formula  symmetry  theory  result
Rb<sub>2</sub>Sb<sub>2</sub>OF<sub>10</sub>  P2<sub>1</sub>/c  DFT (r2SCAN)  average Bader volume per Rb atom 26.2 Å^3; average Bader volume per Sb atom 8.3 Å^3; average Bader volume per O atom 16.4 Å^3; average Bader volume per F atom 16.2 Å^3
NpMnBaO<sub>5</sub>  C2/c  hybrid DFT (HSE06)  calculated minimum direct band gap 2.56 eV
HfCrCuS<sub>4</sub>  Imma  DFT (r2SCAN)  average Bader volume per Cu atom 13.9 Å^3; average Bader volume per Cr atom 9.9 Å^3; average Bader volume per Hf atom 12.0 Å^3; average Bader volume per S atom 23.7 Å^3
MgPd5  Cmmm  DFT (r2SCAN)  Mg-site V<sub>zz</sub> 0.18 ×10²¹ V/m²; electric field gradient asymmetry η at the magnesium nucleus 0.06; size of the Mg NMR quadrupolar coupling C<sub>Q</sub> 0.854 MHz; highest pure quadrupole resonance frequency of magnesium 0.256 MHz